Computed values

Formula, Symmetry, Case, Theory, Remark, "Site energy (0.9 Å from the fault's middle towards the anion face, in cubic stacking) [eV]", "Site energy (1.6 Å from the fault's middle towards the cation face, in hexagonal stacking) [eV]", "Site energy (3.5 Å from the fault's middle towards the anion face, in cubic stacking) [eV]"
carborundum (SiC), No. 186, "Bi_Si at a triple Shockley stacking fault (3SSF) of type (5,3) on (0001), 4H, Zhdanov symbol read toward the Si-face, q = +1, referenced to its hexagonal site in bulk on the low-energy side of the polar stacking fault", PBEsol on rescaled r2SCAN geometries (VASP), not checked against measurements; uncertain by about 0.01 eV from the potential step across the fault, 0.199, 0.189, 0.125